First-principles data

Compound & Symmetry & Case & Method & Remark & Result \\
\hline
polar orthorhombic (Pca21) ZrO2 with La on 6.25% of the cation sites and Cl on 3.12% of the anion sites & - & stress-free, one quasi-random Zr30La2O62Cl2 cell, uniform polarization reversal through the tetragonal structure & HSE06 on r²SCAN+rVV10 geometries & not checked against measurements & polarisation switching barrier 67.3 meV per formula unit \\
Ge$_4$SeS$_3$ & P$\bar{1}$ & Re$_{Ge}$, ordered alloy, Wyckoff 2i, site coordination 2 S + 1 Se, d$_{avg}$ = 2.48 Å & r²SCAN+rVV10 with HSE06 band edges & - & most positive stable charge state 1 e; lowest stable charge state -1 e \\
anatase TiO2 (I41/amd) with Cl on 3.12% of the O sites (1.8×10²¹ cm⁻³) & - & periodic array of neutral dopants, at the undoped r2SCAN lattice, site symmetry m & r²SCAN & not checked against measurements & change in the Fermi level's height above the CBM on including SOC (rigid bands of the undoped host filled with as many electrons) 0.000 eV \\
the gas-phase abstraction MoH2Cp2 + F → MoHCp2 + HF & - & - & transition-state theory with Eckart tunneling on PBE0-D3(BJ)//ωB97X-D3(BJ) & not checked against measurements; in ωB97M-V at 300 °C it's limited by collisions, so only an upper bound; overstated, as the saddle lies below the reactants & log10 k$_{HPL}$ at 100 °C (k in cm³/molecule/s) -9.3; log10 k$_{HPL}$ at 200 °C (k in cm³/molecule/s) -9.2; log10 k$_{HPL}$ at 300 °C (k in cm³/molecule/s) -9.2; log10 k$_{HPL}$ at 400 °C (k in cm³/molecule/s) -9.1 \\
non-crystalline In$_2$O$_3$ & - & In atom (bonded to 5 O; to 6 O without the defect; 2.78 Å from the defect) at interstitial H (charge -1; as H on metal; nearest metals In at 1.9 Å, In at 2.0 Å, In at 2.8 Å, In at 3.0 Å and In at 3.3 Å) & r²SCAN & not checked against measurements; a learned potential made the glass; usually not the lowest form at this charge; without the cell's charged background, about 0.2 eV higher per unit of positive charge; with the core hole its sign may differ & In 1s BE shift (initial state only) vs. mean In BE of the defect-free film 0.06 eV; ΔE$_B$(In 1s, initial state) with respect to the same site in the defect-free cell 0.13 eV \\
solid Fe(C5H4I)(C5H5) (C5H4I has SMILES Ic1cc[cH-]c1) & - & molecular crystal, space group Pc, 4 formula units per primitive cell & r²SCAN+rVV10//rev-vdW-DF2 & the same calculation in rev-vdW-DF2 missed its lab check on differences between like compounds & ΔE$_{sub}$ (static, no vibrations) 95.3 kJ mol⁻¹; sublimation enthalpy ΔH$_{sub}$ at 298 K 90.6 kJ mol⁻¹ \\
amorphous InGaO_x (In/Ga = 2/1) & - & O atom (bonded to 2 In and 2 Ga; to 1 In and 2 Ga without the defect; 3.64 Å from the defect) at interstitial H (charge -1; as a hydroxyl; nearest metals Ga at 2.4 Å, In at 2.7 Å, In at 2.8 Å, Ga at 2.8 Å and In at 3.0 Å) & HSE06 on r²SCAN geometries & such values missed their lab check; a learned potential made the glass; it may ionize in a larger cell; metals trap two of the electrons, and in HSE06 such forms are almost never as stable as charge +1 & ¹⁷O C_Q 3.81 MHz \\
gallium nitride & - & (N$_{i}$ + B$_{Ga}$) complex, charge +1, Cs symmetry, local vibrational mode: the 2nd highest of 8 & r²SCAN & - & change in harmonic wavenumber when the defect's boron-11 atom is replaced by boron-10 22.4 cm-1 \\
amorphous InGaZnO$_4$ quenched at 3 K/ps & - & Zn atom (neighbours O at 2.05, 2.07, 2.15, 2.20 and 2.46 Å; nearest metal Ga at 2.77 Å; 3.36 Å from the defect) at an O vacancy holding one H (charge 0; as H on metal; the missing O was bonded to 2 In and 1 Ga; nearest metals Ga at 1.7 Å, In at 2.0 Å, In at 2.4 Å, Ga at 3.3 Å and Zn at 3.4 Å) & r²SCAN & not checked against measurements; a learned potential made the glass; it may ionize in a larger cell; the isotropic part lacks core polarization; this form is never the stable one in HSE06 & isotropic part of the ⁶⁷Zn hyperfine interaction 159 MHz; smallest-magnitude principal value of the ⁶⁷Zn hyperfine tensor 150 MHz; ⁶⁷Zn hyperfine coupling A$_{yy}$ (intermediate-magnitude principal value) 154 MHz; ⁶⁷Zn hyperfine coupling A$_{zz}$ (largest-magnitude principal value) 172 MHz \\
TaIr & Pmma & - & RPBE & not checked against measurements; the lattice has imaginary phonons at 295 K in one or more functionals & spin-summed Fermi surface area 33.7 Å⁻²; average Fermi velocity 5.01 ×10⁵ m/s; g(E$_F$), electronic density of states per atom at the Fermi level 0.762 states/(eV atom) \\
gallium arsenide & - & (Ga$_{As}$ + Ga$_{As}$) complex, charge 0, spin 1, about Cs symmetry, nucleus: Ga with 3 As at 2.44 to 2.45 Å and 1 Ga at 2.57 Å, 2.57 Å from the atom with the most spin, mean of 2 alike & HSE06 & the ground state is unsure; the isotropic part lacks core polarization & A$_{iso}$(⁶⁹Ga) 163 MHz; Ga-69 dipolar hyperfine constant A$_{dip}$ (A∥ = A$_{iso}$ + 2A_dip) 34.7 MHz \\
AlF$_3$ (bulk) & R-3c & etch reaction AlF3(s) + 2 CH3COOH(g) → AlF(CH3COO)2(g) + 2 HF(g) & rev-vdW-DF2//r²SCAN+rVV10 & only r2SCAN+rVV10 has a lab check's verdict & net reaction energy per atom removed 2.54 eV \\
O vacancy with added NH near the interface of amorphous Al2O3 on ZnO(11-20) & - & 0.5 Å from interface 1 on the amorphous Al$_2$O$_3$ side & HSE06 & one site in one model; the passivant doesn't stay bonded at the defect; this method missed its lab check & Fermi contact coupling of 14N at the atom carrying the most spin, charge state +1 25.6 MHz \\
Ga$_7$AlAs$_8$ & F$\bar{4}$3m & Ir$_{Al}$, ordered phase of the alloy & r²SCAN & - & nearest-neighbour Ir–As distance, charge state -2 2.39 angstrom; Δr(Ir) from the lattice site, q = -2 0.13 angstrom \\
β-Si$_3$N$_4$(0001) terminated with 6.0 NH$_2$ and 6.0 NH groups per nm² & - & reaction N-H* + SiMe2Cl2 → N-SiMe2Cl* + HCl (first ligand exchange), periodic cell with a 1.50 nm² cross section & transition-state theory on rev-vdW-DF2//r²SCAN+rVV10 & r2SCAN+rVV10 missed its lab check on barriers & log10(r/s⁻¹) per free site from the gas at 1 Torr and 100 °C -5.4; log10(r/s⁻¹) per free site from the gas at 1 Torr and 200 °C -4.4; log10(r/s⁻¹) per free site from the gas at 1 Torr and 300 °C -3.7; log10(r/s⁻¹) per free site from the gas at 1 Torr and 400 °C -3.2; base-10 logarithm of the forward reaction rate constant (s⁻¹) from the adsorbed complex at 100 °C 2.0; base-10 logarithm of the forward reaction rate constant (s⁻¹) from the adsorbed complex at 200 °C 4.0 \\
α-cristobalite SiO$_2$(101) surface with 4.9 single silanol groups/nm² & - & reaction In-O-H* + ZrCl4 → In-O-ZrCl3* + HCl (next cycle's ligand exchange; following O-H* + InMe3 → O-InMe2* + CH4 and then O-InMe2* + H2O → O-InMe(OH)* + CH4 and then O-InMe(OH)* + H2O → O-In(OH)2* + CH4; the grafted In is bonded to one O and one OH of the surface), periodic cell with a 1.63 nm² cross section & r²SCAN+rVV10 & the starting surface has a lower form & ε$_{HOMO}$ of the starting slab relative to the vacuum level -7.62 eV; slab LUMO energy relative to vacuum before the reaction step -2.60 eV; outward dipole change Δμ per cell (TS − initial surface) -0.65 e Å \\